DFT results

| compound | symmetry | case | method | remark | result |
|---|---|---|---|---|---|
| orthorhombic Si2N2O (disilicon dinitride oxide) | Cmc2_1 | B-on-Si substitution next to antisite N on the O sublattice (BSi–NO), charge +2, C1 symmetry, local vibrational mode: the 2nd highest of 2 | HSE06 at r2SCAN's lattice | its lab check passed, but had no case like this; the ground state's spin is unsure | ν_harm 1463 1/cm |
| triclinic ordered GeSe0.25S0.75 | P-1 | I-on-S substitution (IS), an ordered alloy, on the 2i site with 3 Ge neighbours at a mean 2.43 Å | HSE06 hybrid DFT | a less sure level; may be too deep; this method missed its lab check | (0/+) defect level above the top of the valence band 1.44 eV; (0/+) defect level below the bottom of the conduction band 0.20 eV |
| adsorbate-free Cu(111) | - | surface Cu atom (bonded to 9 Cu, and to Sb of the adsorbate; level with the adsorbate-free surface's top heavy atom; one of 3 alike) beside reacted SbI3 (split into Sb (on Cu) and 3 × I (on Cu)), coverage 1.14 per nm² | r2SCAN+rVV10 | other products may be lower | minimum Cu–Cu bond length 2.44 Å; length of the longest copper–copper bond 2.60 Å; Cu–Sb bond length to the adsorbate 2.50 Å |
| amorphous phase of In-Ga-Zn-O with 1:2:1 cation stoichiometry | - | Zn atom (bonded to 4 O; 3.10 Å from the defect) at an O vacancy holding one H (charge +1; as H on metal; the missing O was bonded to 1 In and 2 Ga; nearest metals Ga at 1.7 Å, In at 2.7 Å, Ga at 2.9 Å, Ga at 3.0 Å and Zn at 3.1 Å) | r2SCAN meta-GGA | not checked against measurements; a learned potential made the glass; without the cell's charged background, about 0.2 eV higher per unit of positive charge; with the core hole its sign may differ | initial-state ΔBE(Zn 1s) vs. the Zn mean in the defect-free film 0.18 eV; initial-state zinc 1s core-electron binding energy minus that of the same atom without the defect -0.15 eV |